Computed values

formula, space group, case, method, mean outward shift of the defect site's first shell of neighbours [Å], largest shift of a host atom [Å]
trigonal ordered ZnSe0.125Te0.875, P3m1, "V_Te⁰ center (site 4 of 7), 48-atom simulation cell", r²SCAN, -0.414, 0.863